Computed values

[BEEF-vdW] ordered CuBr1.5Cl0.5 (Pm) (remark: doubtful: it relaxed to a cell whose proportions differ from the given one's by over 8%): N(E) within ~0.2 eV of EF = 0.628 states/eV per atom, spin polarization near the Fermi level = -8.83 %, maximum atom-resolved spin moment = 0.409 μB